SnPO4 in C2 / DFT-r2SCAN / density 4.16 g/cm3 / energy relative to competing phases 31 meV/atom / atomisation energy per atom 5.10 eV/atom
Na2Mg2Zr4Ru3 in I4/mmm / DFT-r2SCAN / density 5.32 g/cm3 / energy relative to competing phases 79 meV/atom / atomisation energy per atom 4.61 eV/atom / electronic DOS g(E_F) 0.43 per eV per atom
Al5Ag3S9 in P1 / r²SCAN+rVV10 / density 3.45 g/cm3 / energy relative to competing phases 59 meV/atom / atomisation energy per atom 4.24 eV/atom
Pd4Ni5Zr3 in C2/m / DFT-r2SCAN / density 9.59 g/cm3 / energy relative to competing phases 54 meV/atom / atomisation energy per atom 5.30 eV/atom / electronic DOS g(E_F) 0.32 per eV per atom
Al2SiSe in P-4m2 / r²SCAN+rVV10 / density 2.87 g/cm3 / energy relative to competing phases 87 meV/atom / atomisation energy per atom 4.09 eV/atom
Ta2Sr2Rb3Cs2O8F3 in C2 / DFT-r2SCAN / density 4.26 g/cm3 / energy relative to competing phases 27 meV/atom / atomisation energy per atom 5.35 eV/atom
BiMgTaO6 in P42nm / r²SCAN+rVV10 / density 7.86 g/cm3 / energy relative to competing phases 46 meV/atom / atomisation energy per atom 5.60 eV/atom
NiCe4Sb4 in P63/mmc / DFT-r2SCAN / density 6.76 g/cm3 / energy relative to competing phases 27 meV/atom / atomisation energy per atom 4.64 eV/atom / electronic DOS g(E_F) 0.36 per eV per atom